With r²SCAN+rVV10, we obtain for TeSe$_2$ in R$\bar{3}$m a bulk modulus K of 30 GPa.

With r2SCAN, we obtain for Ca$_2$Mn$_2$As$_2$N in I4/mmm a bulk modulus K of 75 GPa.

Calculations on CrNiAs in Pnma with r2SCAN yield a formation enthalpy of -0.34 eV per atom.

With r²SCAN+rVV10, we obtain for In$_2$S$_3$ in Pbam a hole DOS effective mass of 2.0 m0, an effective valence band density of states (300 K) of 7.3e+19 cm^-3 and an E(VB) − E(VB−1) of 0.00 eV.

Calculations on CaLa$_4$Co$_2$ in P$\bar{1}$ with r2SCAN yield an ω$_p$ of 1.73 eV, an RMS Fermi velocity of 2.20 ×10⁵ m/s, a product of resistivity and mean free path of 39.5 ×10⁻¹⁶ Ω m², a lowest plasma frequency ω$_p$ of 1.28 eV, a maximum plasma frequency of 2.03 eV and a resistivity × MFP along the best axis of 31.0 ×10⁻¹⁶ Ω m².

Calculations on SrCaLaBiO$_6$ in P$\bar{4}$n2 with r2SCAN yield a principal component of the electric field gradient at the strontium site of 9.17 ×10²¹ V/m², an electric field gradient asymmetry η at the strontium nucleus of 0.92, a magnitude of C$_Q$(Sr) of 67.6 MHz, a position of the highest-frequency peak in the strontium NQR spectrum of 10.5 MHz, a principal component of the electric field gradient at the calcium site of -1.09 ×10²¹ V/m² and an electric field gradient asymmetry η at the calcium nucleus of 0.00.

Calculations on BaSm$_2$CoO$_5$ in Immm with HSE06 (remark: 4f levels left out) yield a computed energy band gap of 3.09 eV.

With r²SCAN+U, we obtain for AgMnP$_2$O$_7$ in P2$_1$/c an E$_{hull}$ of 0.0 meV/atom and a density of 4.26 g/cm3.

Calculations on FeSn$_2$(CN)$_6$ in P$\bar{3}$ with r²SCAN+SOC yield a r²SCAN bandgap including SOC of 3.74 eV.

With r²SCAN+U, we obtain for MgMnSnO$_4$ in Imma a density of states effective mass for electrons of 0.32 m0, an effective density of states in the conduction band at 300 K of 4.5e+18 cm^-3, an energy separation to the next conduction band of the same spin of 2.51 eV, a valence-band hole effective mass of 3.8 m0, a hole DOS effective mass of 8.1 m0 and an effective valence band density of states (300 K) of 5.8e+20 cm^-3.

With r²SCAN+U, we obtain for BaNiNpO6 in C2 a computed minimum direct energy gap of 1.12 eV and a bandgap calculated with spin–orbit coupling (SOC) of 0.84 eV.

Calculations on RaWF6 in C2/m with HSE06 yield a maximum absolute site-projected moment within W spheres of 0.92 Bohr magnetons.

Calculations on BaLaAgSi$_3$ in Fmmm with r2SCAN yield an ω$_p$ of 2.37 eV, an RMS Fermi velocity of 3.10 ×10⁵ m/s, a product of resistivity and mean free path of 29.8 ×10⁻¹⁶ Ω m², a lowest plasma frequency ω$_p$ of 1.80 eV, a maximum plasma frequency of 2.66 eV and a resistivity × MFP along the best axis of 24.2 ×10⁻¹⁶ Ω m².

Calculations on Sc$_3$CuGa$_2$ in P$\bar{3}$m1 with r2SCAN yield an ε$_2$ at 0.5 eV excluding the intraband (Drude) term of 45, an ε$_2$ at 0.75 eV excluding the intraband (Drude) term of 15, an ε$_2$ at 1 eV excluding the intraband (Drude) term of 13, an ε$_2$ at 1.25 eV excluding the intraband (Drude) term of 21, an ε$_2$ at 1.5 eV excluding the intraband (Drude) term of 24 and an ε$_2$ at 2 eV excluding the intraband (Drude) term of 20.

Calculations on Y$_3$Zn$_4$In$_2$ in C2/m with r2SCAN (remark: metallic, and in good metals electrons carry most of the heat) yield a B/G of 1.52, a longitudinal sound velocity of 4.58 km/s, a speed of sound (transverse waves) of 2.71 km/s, an average sound speed v$_{avg}$ of 3.00 km/s, a θ$_{Debye}$ of 320 K and a κ$_{min}$ of 0.71 W/mK.

Calculations on Ba$_2$Cu$_2$IrO$_6$ in R$\bar{3}$m with HSE06 yield a maximum absolute site-projected moment within Ir spheres of 0.60 Bohr magnetons, a maximum absolute site-projected moment within Cu spheres of 0.52 Bohr magnetons and a maximum absolute site-projected moment within O spheres of 0.17 Bohr magnetons.